DFT results

inverse Heusler Fe2CoGe was studied in PBEsol+DMFT, where its largest paramagnetic-state d-shell local moment at long times equals 2.457 μ_B and its largest unscreened (instantaneous) d-shell local moment equals 2.682 μ_B.

LaCrFeP2 (I-4m2) was studied in PBEsol+DMFT, where its largest paramagnetic-state d-shell local moment at long times equals 1.570 μ_B and its largest unscreened (instantaneous) d-shell local moment equals 2.463 μ_B.

ordered Ta0.75Nb0.25W (I4mm, no. 107) was studied in PBEsol+DMFT, where its largest paramagnetic-state d-shell local moment at long times equals 0.067 μ_B, its largest unscreened (instantaneous) d-shell local moment equals 1.714 μ_B and its quasiparticle mass enhancement factor m*/mb equals 1.013.

Within PBEsol+DMFT, Pd4Ni (I4/mmm) is found to have a largest paramagnetic-state d-shell local moment at long times of 0.703 μ_B, a largest unscreened (instantaneous) d-shell local moment of 1.076 μ_B and a quasiparticle mass enhancement factor m*/mb of 1.614.

Substitutional Sb on the Se site (Sb_Se) in CsCrSe2 (R-3m, no. 166) (1 in 14) was studied in PBEsol+DMFT, where its largest paramagnetic-state d-shell local moment at long times equals 3.506 μ_B and its largest unscreened (instantaneous) d-shell local moment equals 3.691 μ_B.

Rb2CoI4 (P2_1/m, no. 11) was studied in PBEsol+DMFT, where its largest paramagnetic-state d-shell local moment at long times equals 2.900 μ_B and its largest unscreened (instantaneous) d-shell local moment equals 2.921 μ_B.

Within PBEsol+DMFT, substitutional S on the I site (S_I) in Cr2Se2ClI (Pmm2, no. 25) (1 in 4) is found to have a largest paramagnetic-state d-shell local moment at long times of 3.269 μ_B and a largest unscreened (instantaneous) d-shell local moment of 3.471 μ_B.

TaMnPt2 (I4/mmm, no. 139) was studied in PBEsol+DMFT, where its largest paramagnetic-state d-shell local moment at long times equals 2.870 μ_B and its largest unscreened (instantaneous) d-shell local moment equals 3.189 μ_B.

Within PBEsol+DMFT, CaMnIn4Se8 (R3m) is found to have a largest paramagnetic-state d-shell local moment at long times of 4.450 μ_B and a largest unscreened (instantaneous) d-shell local moment of 4.497 μ_B.

Within PBEsol+DMFT, Ti9Ge2Te16 (C2/m, no. 12) (middle pair) is found to have a largest paramagnetic-state d-shell local moment at long times of 0.116 μ_B and a largest unscreened (instantaneous) d-shell local moment of 1.563 μ_B.

Within PBEsol+DMFT, a (110)-oriented surface of CoNiCu (P4mm, no. 99) (6.9 Å film) is found to have a largest paramagnetic-state d-shell local moment at long times of 1.654 μ_B and a largest unscreened (instantaneous) d-shell local moment of 1.866 μ_B.

Within PBEsol+DMFT, Ti6Ru7Al16 (Fm-3m) is found to have a largest paramagnetic-state d-shell local moment at long times of 0.274 μ_B and a largest unscreened (instantaneous) d-shell local moment of 1.659 μ_B.

Neutral antisite Al on the Mn sublattice (Al_Mn) in MnFe2Al (F-43m, no. 216) (32-atom cell) was studied in PBEsol+DMFT, where its largest paramagnetic-state d-shell local moment at long times equals 2.300 μ_B and its largest unscreened (instantaneous) d-shell local moment equals 2.883 μ_B.

Substitutional Al on the B site (Al_B) (next to 1 B and 8 Fe) in Fe6B2Ge (Immm, no. 71) (1 in 8) was studied in PBEsol+DMFT, where its largest paramagnetic-state d-shell local moment at long times equals 1.550 μ_B and its largest unscreened (instantaneous) d-shell local moment equals 2.200 μ_B.

The (110) surface of Ir4Rh5Ni (P4/mmm) (3.8 Å film) was studied in PBEsol+DMFT, where its largest paramagnetic-state d-shell local moment at long times equals 0.350 μ_B, its largest unscreened (instantaneous) d-shell local moment equals 1.315 μ_B and its quasiparticle mass enhancement factor m*/mb equals 1.253.

Within PBEsol+DMFT, substitutional Zn on the Fe site (Zn_Fe) in CaIrFeGe2 (I-4m2, no. 119) (1 in 5) is found to have a largest paramagnetic-state d-shell local moment at long times of 1.259 μ_B and a largest unscreened (instantaneous) d-shell local moment of 2.075 μ_B.

Cr substituting for V (site 3 of 3) in V5S8 (C2/m) (1 in 10) was studied in PBEsol+DMFT, where its largest paramagnetic-state d-shell local moment at long times equals 1.892 μ_B and its largest unscreened (instantaneous) d-shell local moment equals 2.438 μ_B.

Within PBEsol+DMFT, substitutional Fe on the Cr site (Fe_Cr) in CrAl3 (I4/mmm, no. 139) (1 in 8) is found to have a largest paramagnetic-state d-shell local moment at long times of 1.826 μ_B and a largest unscreened (instantaneous) d-shell local moment of 2.564 μ_B.

The (110) surface of LaCoPdSb2 (P4/nmm) (4.5 Å film) was studied in PBEsol+DMFT, where its largest paramagnetic-state d-shell local moment at long times equals 0.445 μ_B, its largest unscreened (instantaneous) d-shell local moment equals 1.520 μ_B and its quasiparticle mass enhancement factor m*/mb equals 1.327.

MgTi2O4 (R3m, no. 160) was studied in PBEsol+DMFT, where its largest paramagnetic-state d-shell local moment at long times equals 0.349 μ_B and its largest unscreened (instantaneous) d-shell local moment equals 1.361 μ_B.

V2CrS4Se2 (P3m1) was studied in PBEsol+DMFT, where its largest paramagnetic-state d-shell local moment at long times equals 0.500 μ_B and its largest unscreened (instantaneous) d-shell local moment equals 2.051 μ_B.

Within PBEsol+DMFT, a (010)-oriented surface of CoPt6Ni5 (Cmmm, no. 65) (5.7 Å film) is found to have a largest paramagnetic-state d-shell local moment at long times of 1.725 μ_B and a largest unscreened (instantaneous) d-shell local moment of 1.958 μ_B.

Within PBEsol+DMFT, Ti6Cr2C3N5 (P1, no. 1) is found to have a largest paramagnetic-state d-shell local moment at long times of 1.848 μ_B and a largest unscreened (instantaneous) d-shell local moment of 2.470 μ_B.

A (11-20)-oriented surface of Fe5Ge (P-3m1, no. 164) (4.0 Å film) was studied in PBEsol+DMFT, where its largest paramagnetic-state d-shell local moment at long times equals 2.305 μ_B and its largest unscreened (instantaneous) d-shell local moment equals 2.619 μ_B.